First-principles data

HISS predicts that interstitial H in amorphous InGaZnO4 of low density (5.24 g/cm³) (168-atom sample no. 7, Fermi level at the conduction band minimum, against ½H2) (remark: a learned potential made the glass; not checked against measurements) has a formation energy at the most stable site (charge +1) of -0.34 eV and a formation energy at the most stable site (charge -1, counting only the hydride at -1) of 0.01 eV.
HISS predicts that an O vacancy in amorphous In-Ga oxide (In:Ga = 1:1) (180-atom sample no. 2, Fermi level at the conduction band minimum, against ½O2) (remark: a learned potential made the glass; not checked against measurements; corrected for the glass's own relaxation) has a formation energy at the most stable site (charge +2) of 3.61 eV.
r2SCAN gives oxygen vacancy in amorphous indium–gallium–zinc oxide (In:Ga:Zn atomic ratio 2:1:2) (sample #2 (161 atoms), Fermi level at the CBM, relative to ½O2) (remark: a learned potential made the glass; not checked against measurements) a formation energy at the most stable site (charge +2) of 1.59 eV and a formation energy at the most stable site (charge 0) of 2.35 eV.
r2SCAN gives oxygen vacancy in amorphous Ga–Zn–O (Ga:Zn = 2:1) (sample #4 (168 atoms), Fermi level at the CBM, relative to ½O2) (remark: a learned potential made the glass; not checked against measurements) a formation energy at the most stable site (charge +2) of 3.15 eV and a formation energy at the most stable site (charge 0) of 2.98 eV.